crystal	system	theory	remark	binding energy of occupied level 31, counted from the highest, with levels of like energy grouped [eV]	binding energy of occupied level 32, counted from the highest, with levels of like energy grouped [eV]	binding energy of occupied level 33, counted from the highest, with levels of like energy grouped [eV]	binding energy of occupied level 34, counted from the highest, with levels of like energy grouped [eV]	binding energy of occupied level 35, counted from the highest, with levels of like energy grouped [eV]
gaseous Ni(EtCp)H	name: (ethylcyclopentadienyl)hydridonickel	G0W0@ωB97X-D3(BJ)//ωB97X-D3(BJ)	not checked against measurements	18.3	20.5	22.6	24.8	27.4